Computed values

Calculations on an ordered monolayer of the sulfonic acid C12H26O3S (R-SO3H → RSO3* + H*, R = dodecyl, H* on a surface anion) on unfunctionalized RuO2(110) (3.4 molecules/nm², 2 per cell) with BEEF-vdW on rev-vdW-DF2 geometries (remark: this kind of calculation missed its lab check; r2SCAN+rVV10's magnetism here may be an artefact; such changes were mostly too negative; without spin, though the layer may be magnetic) yield a change in work function on coating of 0.00 eV.
Calculations on an ordered monolayer of the carboxylic acid C12H24O3 (R-COOH → RCOO* + ½ H2, R = 11-hydroxyundecyl) on Ta(110) (clean surface) (5.21 molecules/nm², 2 per cell) with BEEF-vdW on rev-vdW-DF2 geometries (remark: this kind of calculation missed its lab check; such changes were mostly too negative; a carboxylate has bent over, and binds through its carbon too) yield a change in work function on coating of -0.63 eV.
Calculations on an ordered monolayer of the silanetriol C18H40O3Si (O-H* + R-Si(OH)3 → O-Si(OH)2R* + H2O, R = octadecyl) on hydroxylated rutile SnO2(110), with 4.7 terminal OH and 4.7 bridging OH per nm² (4.66 molecules/nm², 2 per cell) with r2SCAN+rVV10 on rev-vdW-DF2 geometries (remark: this kind of calculation missed its lab check; sensitive to the slab's thickness; such changes were mostly too negative; the silanes aren't cross-linked) yield a change in work function on coating (the step in the vacuum level, with no band bending) of 0.12 eV.
With BEEF-vdW on rev-vdW-DF2 geometries, we obtain for an ordered monolayer of the carboxylic acid C5H10O2 (R-COOH → RCOO* + H*, R = butyl, H* on a surface anion) on pristine (110) surface of rutile TiO2 (2.61 molecules/nm², 1 per cell) (remark: this kind of calculation missed its lab check; sensitive to the slab's thickness; such changes were mostly too negative) a change in work function on coating (the step in the vacuum level, with no band bending) of -1.32 eV.
Calculations on an ordered monolayer of the sulfonic acid C4H10O3S (R-SO3H → RSO3* + H*, R = butyl, H* on a surface anion) on bare tetragonal SrTiO3(001), TiO2-ended (3.3 molecules per nm², 1 per cell) with BEEF-vdW on rev-vdW-DF2 geometries (remark: this kind of calculation missed its lab check; such changes were mostly too negative) yield a change in work function on coating (the step in the vacuum level, with no band bending) of 0.64 eV.
Calculations on an ordered monolayer of the phosphonic acid C12H27O3P (R-PO(OH)2 → RPO3* + H2, R = dodecyl) on Ni(111) (clean surface) (3.85 molecules/nm², 1 per cell) with optB88-vdW on rev-vdW-DF2 geometries (remark: this kind of calculation missed its lab check; such changes were mostly too negative; noisy by about 0.05 eV) yield a change in work function on coating of -0.64 eV.